First-principles data

Formula & System & Method & Remark & Energy relative to the antipolar Pbca film [meV per formula unit] \\
\hline
ZrO2, tetragonal, S.G. P42/nmc, 6.25% of cation sites occupied by Si & -3% biaxial strain relative to the polar phase's (111) plane, lowest-energy orientation for this phase, one Zr30Si2O64 SQS cell & LDA & the same calculation in r2SCAN+rVV10 missed its lab check; the tetragonal cell is distorted, and is tetragonal only on average & -90.8 \\
Hf0.5Zr0.5O2 in the tetragonal P42/nmc structure with Al replacing 6.25% of the cations, charge-balanced by vacancies on 1.56% of the O sites & -3% biaxial strain relative to the polar phase's (111) plane, lowest-energy orientation for this phase, one Hf15Zr15Al2O63 SQS cell & r²SCAN & the same calculation in r2SCAN+rVV10 missed its lab check; the tetragonal cell is distorted, and is tetragonal only on average & -51.4 \\
ZrO2 in the tetragonal P42/nmc structure with Al replacing 6.25% of the cations, charge-balanced by vacancies on 1.56% of the O sites & -2% biaxial strain relative to the polar phase's (111) plane, lowest-energy orientation for this phase, one Zr30Al2O63 SQS cell & GGA-PBEsol & the same calculation in r2SCAN+rVV10 missed its lab check & -22.4 \\